Computed values

Ga6As2Sb3P [Cm] was studied in DFT (PBEsol), where its average distance between Sb and its 4 nearest neighbours equals 2.611 Å and its average distance between P and its 4 nearest neighbours equals 2.430 Å.
ordered Sc0.5In0.125Al0.125Ga0.25N [P2/m] was studied in DFT (PBEsol), where its V/N equals 11 Å^3/atom.
Within r2SCAN meta-GGA, a neutral Mo-on-Al antisite in AlMoB MAB phase (30-atom simulation cell) is found to have a largest displacement magnitude among host-lattice atoms of 0.059 Å.
Within RPBE, Sn4PbTe5(110) [I4/mmm] (6.4 Å slab) is found to have a conduction band minimum below the vacuum level of 3.3 eV.
WGeSi [I4mm] was studied in DFT (PBE) (remark: doubtful: it includes the strain energy of another functional's geometry), where its E_f equals -0.1 eV atom⁻¹.
Within PW91, NiCoGeSi(010) [Pmn2_1] (10.6 Å slab) (remark: doubtful: it includes the strain energy of another functional's geometry) is found to have a surface energy σ of 2.0 J m⁻².
aluminum arsenide(110) (6.1 Å slab) was studied in DFT (PBEsol), where its IP equals 5.4 eV. Experiment gives AlAs (F-43m) an ionisation energy of 6 eV.
Within DFT (PBE), palladium diselenide(001) [Pa-3] (6.2 Å slab) is found to have an average DOS within approximately ±0.2 eV of the Fermi level of 0.244 states/eV per atom.